DFT results

1T-platinum diselenide, sheared by +0.75% between the [11-20] and [0001] axes | HSE06+D3(BJ) (remark: doubtful: it relaxed to a cell whose proportions differ from the given one's by over 8%; without LO-TO splitting) | top zone-centre optical mode 241 1/cm
MnPd$_{2}$O$_{6}$ (space group P-31m) | GGA-PBEsol | net magnetic moment μ 0.3 μ_B/atom
CdIn$_{2}$SnO$_{6}$ (space group R3), +3% [1-100] uniaxial strain | HSE | calculated energy gap 2.5 eV
TiWS$_{2}$Se$_{2}$ (space group P-3m1), at 6 GPa | GFN1-xTB (tight binding) | lowest q = 0 optical phonon frequency ν$_{opt}$ (minus sign if imaginary) 55.81 1/cm
Hf$_{2}$TiCoV$_{4}$Ge$_{4}$ (space group Amm2) | PET-OMat-S (machine-learned potential) | cell volume per atom 16 Å³ per atom
Ti$_{3}$Ru$_{3}$IrRh$_{2}$Al$_{3}$ (space group Imm2) | r²SCAN | cell volume per atom 14 Å³ per atom
ZnCd$_{2}$Al$_{3}$Bi$_{3}$Se$_{3}$ (space group Cm) | HSE | calculated lowest direct band-gap energy E$_{dir}$ 0.312 eV
NaGaIn$_{2}$I$_{6}$ (space group R-3) | HSE | calculated lowest direct band-gap energy E$_{dir}$ 1.513 eV | harmonic mean of the directional hole effective masses 1.921 m₀
Rb2PdHg2Cl8 (space group C2/m), +0.75% shear strain between [010] and [001] | GGA-PBEsol | ε(0) 9
SnMoS$_{2}$Se$_{2}$ (space group P-6m2), fixed TiMoS$_{2}$Se$_{2}$ cell | rVV10 | lowest q = 0 optical phonon frequency ν$_{opt}$ (minus sign if imaginary) 32.76 1/cm
Tl$_{2}$PdHgBr$_{6}$ (space group C2/m) | SevenNet-l3i5 (machine-learned potential) | Voigt–Reuss–Hill shear modulus 2.30 GPa | aggregate Young's modulus Y (VRH) 6.16 GPa | Voigt-Reuss-Hill Poisson ratio ν$_{VRH}$ 0.337 | longitudinal wave speed c$_{L}$ in a polycrystal 1.326 km/s | transverse acoustic velocity v$_{T}$ in polycrystalline form 0.658 km/s | elastic-constant Debye temperature T$_{D}$ 65.79 K
Ta$_{2}$Si (ditantalum silicide) (space group I4/mcm) | SevenNet-l3i5 (machine-learned potential) | lowest q = 0 optical phonon frequency ν$_{opt}$ (minus sign if imaginary) 80.84 1/cm
GaSc3InN5 (space group Imm2) | r²SCAN (remark: doubtful) | effective mass of electrons 0.84 m₀
Ca4PSbBr2 (space group P2/m) | mBEEF | cell volume per atom 31 Å³ per atom
Mg$_{2}$AgAlSe$_{4}$ (space group I-42m) | HSE | K$_{0}$ 53 GPa
ZrTe$_{2}$S$_{6}$ (space group C2/m), (001) biaxial strain, ε = -3% | HSE06+D3(BJ) | calculated energy gap 1.0 eV
Pd3TeSe5 (space group P3m1) | rVV10 | cell volume per atom 22 Å³ per atom
In$_{2}$GaBAs$_{4}$ (space group Pmm2) | PET-OMAD-S (machine-learned potential) | elastic-constant Debye temperature T$_{D}$ 289.4 K
Ti$_{4}$AuSnC$_{2}$ (space group P-6m2), fixed V$_{4}$AuSnC$_{2}$ cell | r²SCAN+SOC | calculated energy gap 0.0 eV
ScAlNAs (space group R3m) | rev-vdW-DF2 | near-Fermi-level density of states (DOS, window half-width ≈ 0.2 eV) 0.218 states/eV per atom
Ba$_{2}$MgF$_{6}$ (space group I4/mmm), (001) in-plane biaxial strain of +1.5%, no out-of-plane cell relaxation | B1WC | calculated energy gap 8.6 eV
Ga3P2As (space group I-4m2), -3% biaxial strain in the (001) plane | HSE | cell volume per atom 20 Å³ per atom
RuPt$_{3}$ (space group P4/mmm) | HSE | near-Fermi-level density of states (DOS, window half-width ≈ 0.2 eV) 0.791 states/eV per atom | average electron speed at the Fermi level 5.426 10⁵ m/s
SrAg2GeP (space group I4mm) | r²SCAN | ρ(300 K) 16 μΩ·cm